LiV2O4 (space group Fd-3m), element: Li
functional: derived from the filling of voids (a learned potential's choice of filling)
capacity on filling it with Li: 149 mAh/g

CoNiAg2F6 (space group P21/c)
functional: DFT-PBE
largest atomic moment: 2.50 μB
magnetisation: 0.00 T
lead of parallel spins over the best other order: -93 meV per magnetic atom

PrCsTe2 (space group P63/mmc)
functional: DFT-PBE
formation energy: -1.4 eV/atom

CuAg3F6 (space group P21/c)
functional: DFT (r2SCAN)
largest atomic moment: 1.06 μB
magnetisation: 0.00 T
lead of parallel spins over the best other order: -11 meV per magnetic atom